Q: What does B3LYP-D4/C-PCM with 12 explicit outer waters give for aqueous [Ge(C6H5O3)(OH)4]⁻ (octahedral, singlet, ligand bound by 1 carbonyl O and 1 phenolic O; ligand, in any protonation state: maltolate)?
A: The mean bond length from Ge to the ligand's phenolic O is 1.966 Å, the mean bond length from Ge to the ligand's carbonyl O is 2.059 Å, the mean bond length from Ge to hydroxide is 1.877 Å, the number of hydrogen bonds donated to the outer waters is 1 and the number of hydrogen bonds accepted from the outer waters is 8.